Computed values

monoclinic Na23AgC12N24 (Cm) by r2SCAN meta-GGA => bulk modulus 48 GPa
orthorhombic AlNb3Si2Sb3 (Pmmn) by r2SCAN meta-GGA => bulk modulus 136 GPa
tetragonal Bi2SnIn4Te (I-42m) by r2SCAN+rVV10 => bulk modulus 38 GPa
trigonal SnTlSbO6 (P312) by r2SCAN meta-GGA => bulk modulus 147 GPa
SrScRh3Sn2 (P4/nmm) by r2SCAN+rVV10 => bulk modulus 86 GPa
monoclinic Nd2SiO5 (C2/c) by r2SCAN meta-GGA => bulk modulus 86 GPa
LiCu4Mg9BeAl5Te20 (I-4) by r2SCAN+rVV10 => bulk modulus 46 GPa
triclinic MoIn31Se40S8 (P1) by r2SCAN+rVV10 => bulk modulus 45 GPa